PBEsol ΔSCF on r²SCAN+rVV10 geometries run on hydroxylated rutile SnO2(110), with 4.7 terminal OH and 4.7 bridging OH per nm², C atom (in CH4InO; bonded to 3 H and In) of the adsorbed product of the step O-InMe2* + H2O → O-InMe(OH)* + CH4 (earlier: InMe3 binds at O-H and loses Me as CH4), coverage 0.78 per nm² (remark: its lab check passed, but had no case like this; the product may have lower forms) finished: C 1s binding energy (referenced to the vacuum level of the adsorbate-free surface, calibrated to one measured line) = 289.84 eV
PBEsol ΔSCF on r²SCAN+rVV10 geometries run on clean (100) surface of TiN, C atom (bonded to H and 2 C, and to Ti of the surface; one of 2 alike) of intact adsorbed CoCp(CO)2, adsorption density 0.86 nm⁻² (remark: its lab check passed, but had no case like this; partly dissociated, with a bond stretched by over 18%) finished: C 1s binding energy (referenced to the Fermi level, calibrated to one measured line) = 284.35 eV
RPBE ΔSCF on r²SCAN+rVV10 geometries run on bare Ir(111), C atom (in C5H7O2; bonded to O and 2 C; one of 2 alike) of the adsorbed product of the step Cu(acac)2 → Cu(acac)* + acac*, coverage 0.98 per nm² (remark: its lab check passed, but had no case like this; the product may have lower forms) finished: C 1s binding energy (referenced to the Fermi level, calibrated to one measured line) = 285.45 eV
PBEsol ΔSCF on r²SCAN+rVV10 geometries run on pristine Mo(110), C atom (bonded to 3 H and N; C-N 1.47 Å; one of 7 alike) of intact adsorbed Mo(NMe2)4, adsorption density 0.89 nm⁻² (remark: its lab check passed, but had no case like this; partly dissociated, with a bond stretched by over 18%) finished: C 1s binding energy (referenced to the Fermi level, calibrated to one measured line) = 285.28 eV
r²SCAN ΔSCF on r²SCAN+rVV10 geometries run on clean (101̄0) surface of AlN, C atom (bonded to 2 H, C and Ga, and to Al of the surface) of intact adsorbed GaEt3, adsorption density 1.08 nm⁻² (remark: its lab check passed, but had no case like this; at best metastable, as a reacted form is lower) finished: C 1s binding energy (referenced to the vacuum level of the adsorbate-free surface, calibrated to one measured line) = 289.05 eV
PBEsol ΔSCF on r²SCAN+rVV10 geometries run on fluorinated (001)-oriented m-HfO₂ slab with 7.6 bridge-bonded F atoms per nm², C atom (bonded to 2 H, O and C) of intact adsorbed EtOH, adsorption density 0.95 nm⁻² (remark: its lab check passed, but had no case like this; one of several forms of this termination; the surface is metastable, as it has a lower form) finished: C 1s binding energy (referenced to the vacuum level of the adsorbate-free surface, calibrated to one measured line) = 292.31 eV
PBEsol ΔSCF on r²SCAN+rVV10 geometries run on clean (101̄0) surface of GaN, C atom (bonded to 2 H, C and S) of intact adsorbed EtSH, adsorption density 1.01 nm⁻² (remark: its lab check passed, but had no case like this; at best metastable, as a reacted form is lower) finished: C 1s binding energy (referenced to the vacuum level of the adsorbate-free surface, calibrated to one measured line) = 291.04 eV
HSE06 ΔSCF on r²SCAN+rVV10 geometries run on clean β-Si₃N₄(0001) surface, C atom (bonded to 3 H and Si; one of 2 alike) of intact adsorbed SiMe2(NMe2)2, adsorption density 0.67 nm⁻² (remark: its lab check passed, but had no case like this; the surface is metastable, as it has a lower form; at best metastable, as a reacted form is lower) finished: C 1s binding energy (referenced to the vacuum level of the adsorbate-free surface, calibrated to one measured line) = 290.34 eV